{"formula": "tetragonal KN₃", "sg": "I4/mcm", "xc": "DFT-r2SCAN", "electronic dielectric permittivity ε_el (r2SCAN meta-GGA)": 2.53, "observed": "electronic permittivity = 2.3"}